Calculated properties

Crystal, Case, Functional, Remark, "Core-level C 1s binding-energy shift (relative to C bonded to 2 H, N and C in gaseous Hf(NEtMe)4) [eV]"
"silanol-terminated SiO₂ (α-cristobalite, (101) face) with 4.9 single ≡Si–OH sites per nm²", "C atom (in C6H17HfN2; bonded to 2 H, N and C; one of 2 alike) of the adsorbed product of the step O-Hf(NEtMe)3* + H2 → O-HfH(NEtMe)2* + HNEtMe (earlier: Hf(NEtMe)4 binds at O-H and loses NEtMe as HNEtMe), coverage 0.61 per nm²", HSE06 ΔSCF on r²SCAN+rVV10 geometries, not checked against measurements; the product may have lower forms, -0.23